Relaxed structures from a DFT study of Li on Mg's site next to N on O's site in MgO (Fm-3m)

They can include metastable forms, forms that only their symmetry keeps from distorting, and reference structures, such as a clean host or a free molecule. Many lattices were held, and may come from another functional. Learned potentials proposed many of the starting structures, and made any amorphous part.

A supercell with the defect (1 Li, 79 Mg, 1 N and 79 O atoms, charge +1, net moment 1 μB), relaxed in HSE06:
160
Lattice="4.2038 8.4076 -8.4076 8.4076 8.4076 4.2038 8.4076 -8.4076 4.2038" pbc="T T T"
Mg 4.241 6.235 -6.388
O 6.331 6.277 -6.286
Mg 8.421 6.279 -6.298
Mg 8.424 10.54 -6.296
Mg 6.51 8.42 -6.106
O 4.222 6.358 -4.259
O 8.398 2.104 -4.199
Mg 10.535 2.092 -4.223
O 2.113 4.213 -4.211
Mg 4.202 4.193 -4.208
O 6.298 4.194 -4.193
Mg 8.413 4.194 -4.203
O 10.497 4.221 -4.205
Mg 6.311 6.276 -4.19
O 8.406 6.312 -4.199
Mg 10.512 6.306 -4.204
O 6.301 8.409 -4.163
Mg 8.459 8.408 -4.151
O 10.522 8.408 -4.199
O 8.407 10.504 -4.197
Mg 10.512 10.509 -4.203
O 10.495 12.593 -4.205
O 13.095 -0.001 -2.707
Mg 10.386 -0.001 -2.181
Mg 12.652 2.173 -2.182
O 8.378 0 -2.107
O 2.084 2.069 -2.064
Mg 4.175 2.092 -2.087
O 6.283 2.091 -2.09
Mg 8.396 2.105 -2.116
O 10.56 2.055 -2.124
O 14.741 2.14 -2.074
O 4.191 4.202 -2.105
Mg 6.299 4.192 -2.099
O 8.412 4.188 -2.103
Mg 10.515 4.207 -2.114
O 12.617 4.23 -2.095
Mg 14.723 4.238 -2.087
O 6.299 6.297 -2.103
Mg 8.408 6.293 -2.098
O 10.508 6.306 -2.104
Mg 12.609 6.316 -2.099
O 14.709 6.316 -2.093
Mg 16.816 6.309 -2.099
Mg 6.319 8.408 -2.074
O 8.408 8.408 -2.096
Mg 10.516 8.408 -2.096
O 12.609 8.408 -2.098
Mg 14.706 8.408 -2.1
Mg 8.409 10.522 -2.096
O 10.509 10.509 -2.103
Mg 12.609 10.499 -2.099
O 14.709 10.501 -2.094
Mg 16.816 10.506 -2.098
Mg 10.514 12.608 -2.113
O 12.616 12.586 -2.096
Mg 14.723 12.579 -2.089
O 10.575 0 -0.076
O 12.629 2.051 -0.053
Mg 6.319 -2.107 0
O 8.424 -2.088 -0.02
Mg 10.53 -2.091 -0.028
Mg 4.324 0.002 0.034
O 6.327 0 0.003
Mg 8.414 0 -0.011
O 4.153 2.06 0.016
Mg 6.319 2.108 -0.001
O 8.424 2.088 -0.022
Mg 10.531 2.091 -0.029
Mg 14.719 2.135 0.018
Mg 2.047 2.206 0.022
Mg 4.2 4.214 0.004
O 6.294 4.187 -0.006
Mg 8.411 4.195 -0.005
O 10.521 4.194 -0.008
Mg 12.61 4.215 -0.003
O 14.706 4.216 0.013
Mg 16.819 4.213 0.003
Mg 6.305 6.299 0.002
O 8.407 6.288 -0.01
Mg 10.499 6.298 -0.011
O 12.596 6.317 0.017
Mg 14.701 6.312 0.009
O 16.804 6.303 0.005
Mg 18.935 6.309 -0.02
Mg 8.385 8.407 -0.017
O 10.503 8.407 -0.017
Mg 12.596 8.408 0.002
O 14.689 8.408 0.016
Mg 16.793 8.407 -0.026
O 18.847 8.405 -0.019
Mg 10.499 10.516 -0.009
O 12.596 10.499 0.017
Mg 14.701 10.504 0.008
Mg 12.631 0.001 0.15
N 1.487 0.001 0.465
O 8.374 8.405 2.015
Mg 10.416 8.405 2.009
Mg 6.31 -4.204 2.1
O 8.412 -4.178 2.078
Mg 10.501 -4.187 2.093
O 6.309 -2.097 2.092
Mg 8.417 -2.096 2.086
O 10.524 -2.085 2.081
Mg 12.613 -2.113 2.121
O 4.255 0.002 2.118
Mg 6.337 0 2.118
O 8.425 0 2.083
Mg 10.507 0 2.113
O 12.611 0 2.131
O 6.31 2.097 2.092
Mg 8.417 2.095 2.086
O 10.523 2.086 2.081
Mg 12.613 2.113 2.122
O 14.707 2.112 2.103
Mg 6.309 4.204 2.099
O 8.411 4.177 2.076
Mg 10.501 4.186 2.091
O 12.598 4.206 2.1
Mg 14.706 4.216 2.107
O 16.82 4.219 2.103
O 6.297 6.298 2.091
Mg 8.39 6.306 2.113
O 10.49 6.335 2.136
Mg 12.583 6.316 2.117
O 14.691 6.318 2.115
Mg 16.803 6.302 2.09
O 18.965 6.35 2.081
Mg 14.707 8.408 2.1
O 12.533 8.408 2.173
O 8.398 -6.174 4.179
Mg 8.394 -4.157 4.183
O 10.518 -4.167 4.202
O 8.409 -2.087 4.195
Mg 10.512 -2.089 4.206
O 12.611 -2.102 4.204
Mg 8.413 0 4.207
O 10.507 0 4.202
Mg 12.609 0 4.215
O 14.7 0 4.191
O 8.409 2.087 4.195
Mg 10.512 2.09 4.206
O 12.61 2.103 4.205
Mg 14.714 2.108 4.208
O 16.815 2.118 4.196
Mg 8.391 4.156 4.182
O 10.515 4.169 4.201
Mg 12.606 4.194 4.208
O 14.701 4.221 4.199
Mg 16.819 4.211 4.201
O 8.387 6.173 4.174
Mg 10.446 6.203 4.218
O 12.557 6.351 4.219
O 12.615 -4.198 6.305
O 12.595 0 6.297
Mg 14.702 0 6.291
O 14.706 2.108 6.297
Mg 16.8 2.095 6.324
O 12.614 4.199 6.304
Li 16.55 -0.04 8.133
